Simulation summary

## fluorite ceria, (111) surface plane, 6.2 Å thick film
hybrid DFT (HSE06) results
electron affinity χ: 3.58 eV
measured: CeO2 (Fm-3m): electron affinity = 4 eV (from conduction band minimum versus vacuum)